First-principles data

Within PBEsol, Al2LiSe3Br (Cm) is found to have a magnetic moment per atom of 0.00 μB/atom. Within r²SCAN, LaGeAsO6 (P312) is found to have a magnetic moment per atom of 0.00 μB/atom. YPI (C2/m) was studied in rev-vdW-DF2, where its magnetic moment per atom equals 0.00 μB/atom. Within r²SCAN+rVV10, Ga2LiSbSe2 (I-4m2) is found to have a magnetic moment per atom of 0.00 μB/atom. MgSr2O2F2 (I4/mmm) was studied in r²SCAN, where its magnetic moment per atom equals 0.00 μB/atom. Within r²SCAN, ZnMg4Sr (Cmcm) is found to have a magnetic moment per atom of 0.00 μB/atom. NbCa3LiN4 (P-1) was studied in r²SCAN, where its magnetic moment per atom equals 0.00 μB/atom. Cs3NbSe2S2 (Fmm2) was studied in r²SCAN+rVV10, where its magnetic moment per atom equals 0.00 μB/atom.